DFT results

Li$_4$Ni$_3$O$_{16}$Ti$_5$ in P2$_1$ by r2SCAN+U -> shear modulus μ 69 GPa, elastic modulus 175 GPa